I loss from SiIN(CH3)2* to give SiN(CH3)2* and I* on the Si-terminated (210) facet of HfSi (axis convention b < c < a) was studied in RPBE//rev-vdW-DF2 (remark: no saddle was found on the path), where its Ea along the proposed path (from the adsorbed reactant) equals 0.13 eV.
cubic NiHg4 [Im-3m] (crystal structure from r2SCAN) was studied in r2SCAN + Boltzmann transport with a constant mean free path (remark: not checked against measurements), where its orbital contribution to the transverse MR ratio (3-axis avg., B·λ = 100 T·nm) equals 2.1 %, its orbital contribution to the transverse MR ratio (3-axis avg., B·λ = 1000 T·nm) equals 89 %, its orbital Δρ∥/ρ0 averaged over three axes at Bℓ = 100 T·nm equals 1.2 % and its orbital Δρ∥/ρ0 averaged over three axes at Bℓ = 1000 T·nm equals 20 %.
Within RPBE on rescaled r2SCAN geometries, a suspended 0.65 nm diameter [0001]-oriented nanowire of hexagonal niobium disilicide [P6_222] (15 atoms/cell, cell formula Nb5Si10) (remark: partly reconstructed from the ideal cut) is found to have an electronic density of states at the Fermi energy, N(EF) of 0.364 states/(eV atom).
a neutral Y atom interacting with a neutral Cs atom in vacuum (lowest electronic state found, positive when Cs carries the partial positive charge) was studied in scalar-relativistic r2SCAN, where its dipole moment with the atoms 1.4 Å apart equals 0.05 D, its dipole moment with the atoms 1.5 Å apart equals -0.21 D, its dipole moment with the atoms 1.6 Å apart equals 0.10 D, its dipole moment with the atoms 1.8 Å apart equals 0.79 D, its dipole moment with the atoms 2 Å apart equals 1.63 D and its dipole moment with the atoms 2.2 Å apart equals 2.57 D.
The reaction BuPO3H2 → O2P(OH)Bu* + H* (by O-H scission, opening one of the surface's Si-Si bonds; BuPO3H2 = butylphosphonic acid) on H/Si(100)-(2×1) at one H per dimer atom (supercell area of 1.18 nm²) was studied in r2SCAN+rVV10, where its length of the H-Si bond created by the reaction, measured in the product equals 1.48 angstrom and its length of the O-Si bond created by the reaction, measured in the product equals 1.67 angstrom.
Within r2SCAN+rVV10, sphalerite-type Al0.75Sc0.25N with Hf occupying 6.25% of the cation sublattice and compensating vacancies occupying 2.08% of it (cell and ions relaxed to zero stress, single Al32Sc12Hf3N48 SQS cell) is found to have an effective coordination number of Al of 4.0, a mean bond distance of Al to its bonded neighbours of 1.910 angstrom, an effective coordination number of Sc of 3.9, a mean bond distance of Sc to its bonded neighbours of 2.067 angstrom, an effective coordination number of Hf of 3.9 and a mean bond distance of Hf to its bonded neighbours of 2.028 angstrom.
the gas-phase dissociative electron attachment e⁻ + BMe(PH3) → B(PH3)⁻ + CH3 was studied in ωB97M-V//ωB97X-D3(BJ) (remark: not checked against measurements; a ground state's spin is unsure), where its thermochemical threshold at 0 K equals 2.96 eV.
Within HSE06 on r2SCAN geometries, an In atom (bonded to 6 O at 2.06 to 2.45 Å) in InGaZnO4 quenched into the amorphous state at 3 K ps⁻¹ (pristine, quenched model 1) (remark: such values missed their lab check, which had only other elements; a learned potential made the glass; the sign means little, as η is near 1) is found to have a C_Q(¹¹⁵In) of 163 MHz.
monoclinic P21/c-phase HfO2 containing Zr on 50% of the cation sites, with the dopants filling one cation plane and then the adjacent one, normal to the polar phase's c axis (fully relaxed Hf16Zr16O64 supercell) was studied in DFT-LDA, where its pseudocubic short-axis length equals 5.066 angstrom, its intermediate axis length of the pseudocubic unit cell equals 5.162 angstrom and its longest cell edge in the pseudocubic setting equals 5.227 angstrom.
Within LAK on r2SCAN geometries, an O atom (bonded to 2 In and 1 Zn; 3.43 Å from the defect) at interstitial H (charge -1; as a hydroxyl; nearest metals In at 2.6 Å, In at 2.6 Å, Zn at 2.7 Å, Zn at 2.8 Å and Zn at 3.0 Å) in a-InGaZnO (In:Ga:Zn = 2:1:2) (remark: such values missed their lab check; a learned potential made the glass; it may ionize in a larger cell; metals trap two of the electrons, and in HSE06 such forms are almost never as stable as charge +1; includes a lasting rearrangement of the glass) is found to have a nuclear quadrupole coupling constant C_Q of ¹⁷O of 5.00 MHz.
Within PBEsol on HSE06 geometries, Ti on Hf's site next to a vacancy of O in monoclinic HfO2 [P21/c] (charge -1, spin 1/2, on the O site with 3 Hf at a mean 2.08 Å, about C1 symmetry, nucleus: Hf with 6 O at 2.03 to 2.27 Å, 3.31 Å from the atom with the most spin) (remark: hardly checked against measurements for such a metal; the isotropic part lacks core polarization) is found to have an isotropic component of the ¹⁷⁷Hf hyperfine tensor of -22.7 MHz and a dipolar ¹⁷⁷Hf hyperfine coupling constant T (A∥ = a_iso + 2T) of -1.05 MHz.
An O atom (neighbours Ga at 1.88 Å (which has 4 O), In at 2.13 Å (5 O), In at 2.20 Å (5 O), In at 2.59 Å (4 O); 2.74 Å from the defect) at an O vacancy (charge 0; the missing O was bonded to 2 In and 1 Zn; nearest metals In at 2.0 Å, Zn at 2.1 Å, In at 2.6 Å, In at 2.7 Å and Ga at 3.4 Å) in a-InGaZnO (In:Ga:Zn = 3:1:1) was studied in r2SCAN meta-GGA (remark: such values missed their lab check; a learned potential made the glass; it may ionize in a larger cell), where its nuclear quadrupole coupling constant C_Q of ¹⁷O equals 2.65 MHz and its electric field gradient asymmetry parameter equals 0.39.
Within r2SCAN meta-GGA, a Ga atom (bonded to 4 O; 3.78 Å from the defect) (the higher in shift of 2 such) at an O vacancy (charge 0; the missing O was bonded to 2 In and 1 Ga; nearest metals Ga at 1.4 Å, In at 1.8 Å, In at 2.3 Å, Zn at 2.7 Å and Zn at 3.4 Å) in a-InGaZnO (In:Ga:Zn = 4:2:3) (remark: not checked against measurements; a learned potential made the glass; with the core hole its sign may differ) is found to have an initial-state contribution to the Ga 1s binding energy shift from the average over Ga atoms in the defect-free film of 0.21 eV and a defect-induced initial-state shift in the Ga 1s binding energy of the same atom of -0.01 eV.
Within r2SCAN meta-GGA, Cl at the Σ3 (111)[1-10] symmetric tilt grain boundary in fcc Cu (one solute atom per 0.66 nm²) (remark: not checked against measurements) is found to have a segregation energy to the free surface, referenced to a substitutional solute in bulk Cu, most favourable site on either fracture surface (negative favours segregation) of -3.81 eV.
Within ωB97M-V without VV10//ωB97X-D3(BJ), gaseous nBuSH (name: 1-butanethiol) (remark: not checked against measurements) is found to have an orientationally averaged static electronic polarizability of 11.0 Å3.
Within RPBE//r2SCAN+rVV10, the reaction 2 N(surface) + 3/2 O2(g) → 3 O(surface) + N2(g) on rearranged form of bare β-Si3N4(0001), after replacing 2 N by 3 O at 2.7 places per nm² (1.50 nm² cell) (remark: not checked against measurements; a rebuilt layer, which a real surface needn't reach; its edge-sharing tetrahedra may be unusually reactive) is found to have a mean reaction energy between zero coverage and this coverage of -10.21 eV.
Within r2SCAN+rVV10, GaN, layered hexagonal, buckling suppressed by constraint, Sc dopant on 16.7% of cation sites (epitaxially strained to the (0001) plane of the wurtzite phase at +2% biaxial strain, single Ga40Sc8N48 SQS) (remark: not checked against measurements) is found to have a relative energy (wurtzite film = 0) of 346.0 meV per formula unit.
One HF molecule in densified amorphous SiO2 network was studied in r2SCAN on r2SCAN+rVV10 geometries (remark: not checked against measurements; the glass is a bond-switching model), where its incorporation energy at the lowest-energy site (relative to the isolated gas species, negative if bound, median of 5 supercells) equals -0.31 eV.
Within harmonic transition-state theory on rev-vdW-DF2, the reaction Ti(CH3NCH2)(N(CH3)2)Cl2* → Ti(N(CH3)2)Cl2* + CH3NCH2* on Si/Ti-terminated C54-TiSi2(131) (axes a < b < c) (remark: this method missed its lab check on barriers) is found to have a log10 k_fwd (s⁻¹) at 200 °C of 9.6, a log10 k_fwd (s⁻¹) at 300 °C of 10.1, a log10 k_fwd (s⁻¹) at 400 °C of 10.5 and a log10 of the reverse reaction rate per site in s⁻¹ at unit coverages and 300 °C of 2.8.
Interstitial W in wurtzite CdSe [P63mc] was studied in r2SCAN+rVV10 with HSE06 band edges (remark: a lower state may be missing; an unsure finite-size correction), where its zero-phonon transition energy for hole capture by the q = +2 defect equals 1.18 eV, its Franck–Condon relaxation energy on hole trapping by the +2 charge state equals 0.55 eV, its mean phonon energy ħω for hole capture at q = +2 equals 14 meV, its lower-bound Huang-Rhys factor for capture of a hole by the defect with charge +2 equals 38.2, its crossing-point barrier for nonradiative multiphonon hole capture by the center in charge state +2 equals 0.18 eV and its emission FWHM at 300 K for hole capture in charge state +2 equals 0.40 eV.
A suspended 1.73 nm diameter [100]-oriented nanowire of cubic scandium trialuminide [Pm-3m] (56 atoms per unit cell, composition Al42Sc14, T = 300 K, transport along the wire axis, projected onto atomic spheres) was studied in r2SCAN meta-GGA, where its ballistic conductance projected onto the under-coordinated atoms, normalised to the total equals 58.0 %.
One Ar atom in organosilicate glass (SiCOH) with CH3/Si = 1 (Si22C22O33H66 model) (TS geometry at one supercell's bottleneck, centred 1.87 Å from the nearest atom of the empty host, with a closest Ar–H contact of 2.63 Å) was studied in r2SCAN+rVV10 (remark: the glass is a bond-switching model), where its Bader atomic charge Q(Ar) equals -0.01 e, its maximum host-atom displacement equals 1.40 angstrom and its energy cost of deforming the glass equals 0.20 eV.
Within r2SCAN+rVV10, trimethylindium adsorbed on bare Mo(110) (1.12 nm² cell) is found to have a minimum interatomic distance between C of the adsorbed molecule and Mo of the substrate surface of 2.77 angstrom and a net Bader charge on the adsorbed molecule of -0.06 e.
An O atom (bonded to 2 In and 2 Zn; to 1 In and 2 Zn without the defect; 2.82 Å from the defect) at interstitial H (charge -1; as a hydroxyl; nearest metals In at 2.5 Å, In at 2.6 Å, Zn at 2.6 Å, Zn at 2.7 Å and In at 2.9 Å) in a-InGaZnO (In:Ga:Zn = 5:1:6) was studied in LAK on r2SCAN geometries (remark: such values missed their lab check; a learned potential made the glass; it may ionize in a larger cell; metals trap two of the electrons, and in HSE06 such forms are almost never as stable as charge +1; includes a lasting rearrangement of the glass; the sign means little, as η is near 1), where its nuclear quadrupole coupling constant C_Q of ¹⁷O equals 2.49 MHz.
the gas-phase dissociation Bi(OMe) → Bi + OCH3 was studied in r2SCAN-D4//ωB97X-D3(BJ) (remark: not checked against measurements), where its energy required to break the bond at T = 0 K equals 2.09 eV.
the RhAl(110) (CsCl-type) / TaN(111) (rock-salt, 7 atomic layers, Ta-terminated) / RhAl(110) (CsCl-type) stack (lowest layer named first, shared in-plane supercell holding 8:12:8 surface cells, peak strain 2.9%, angle between close-packed rows across the lower interface 7°, across the upper 7°) was studied in r2SCAN meta-GGA (remark: this method missed its lab check; an idealized interface; a layer is distorted or partly rebuilt), where its adhesive work between TaN and the RhAl above it equals 3.74 J/m2.
Within transition-state theory on rev-vdW-DF2//r2SCAN+rVV10, the reaction [C2H3O2]* + Ru(chd)(CO)3 → [C2H3O2]Ru(chd)(CO)2* + CO (Ru(chd)(CO)3 = tricarbonyl(1,3-cyclohexadiene)ruthenium) at a full inhibitor layer of acetic acid (bound by AcOH → C2H3O2* + ½ H2; 7.6 per nm²), less one molecule per cell, on clean (0001) facet of Ru (1.57 nm² supercell, gas pressure 10 Pa) (remark: not checked against measurements; from a constrained structure, not a true saddle; with estimated vibrations) is found to have a log₁₀ of the net reaction rate per surface site (s⁻¹) at 150 °C, side reactions ignored of -27.2, a log₁₀ of the net reaction rate per surface site (s⁻¹) at 250 °C, side reactions ignored of -22.8 and a log₁₀ of the net reaction rate per surface site (s⁻¹) at 350 °C, side reactions ignored of -19.7.
The reaction O(surface) + 1/2 S2(g) → S(surface) + 1/2 O2(g) on initially bare bixbyite In2O3(111), after replacing 6.8 O per nm² by S (cell area 1.78 nm²) was studied in rev-vdW-DF2//r2SCAN+rVV10 (remark: not checked against measurements), where its mean reaction energy between zero coverage and this coverage equals 0.85 eV.
4H-carborundum (4H in Ramsdell notation) was studied in r2SCAN meta-GGA, where its upper edge of the phonon spectrum (160-site supercell, LO-TO splitting neglected) equals 956 cm-1.
Within transition-state theory on optB88-vdW//r2SCAN+rVV10 (no better than guessing on published processes), the initial uptake of tetrakis(ethylmethylamido)hafnium after the inhibitor butanethiol (100 Pa; a layer with a one-molecule gap in each cell wherever it stays) on bare copper(111) versus amorphous SiO2, OH coverage 4.1 nm⁻² (under 10 Pa of precursor) (remark: r2SCAN+rVV10 missed its lab check on sticking probabilities; first steps on ideal surfaces, not a film's selectivity; one patch of a glass that a learned potential made; the limits are for a further step that takes 1 s or no time; the slab has a lower form; this approach missed its lab check on selectivity; uptake on Cu(111) may be too high; uptake on SiO2 may be too high) is found to have a minimum log10 ratio of the uptake rate on Cu(111) to that on SiO2 at 150 °C of -22.8, a minimum log10 ratio of the uptake rate on Cu(111) to that on SiO2 at 250 °C of -20.0, a maximum log10 ratio of uptake rates, Cu(111) over SiO2, at 150 °C (upper bound) of -21.0 and a maximum log10 ratio of uptake rates, Cu(111) over SiO2, at 250 °C (upper bound) of -18.5.
polar orthorhombic (Pca21) Hf0.5Zr0.5O2 with La on 6.25% of the cation sites, Al on 6.25% of the cation sites and compensating vacancies on 3.12% of the O sites (stress-free, one quasi-random Hf14Zr14La2Al2O62 cell, single domain, axis 1 the long one and 3 along the polarization as counted from fluorite) was studied in HSE06 hybrid DFT (remark: not checked against measurements; the polar phase is strongly distorted), where its C44 equals 63 GPa, its C55 equals 39 GPa and its C66 equals 70 GPa.
Within a collision-limit estimate on CCSD(T)//PBE0-D3(BJ), the gas-phase reaction SiH3(NH2) → SiH2(NH2) + H (remark: not checked against measurements) is found to have a log10 of the upper limit to the high-pressure-limit rate constant (s⁻¹) at 200 °C of -25.3, a log10 of the upper limit to the high-pressure-limit rate constant (s⁻¹) at 300 °C of -18.0 and a log10 of the upper limit to the high-pressure-limit rate constant (s⁻¹) at 400 °C of -12.8.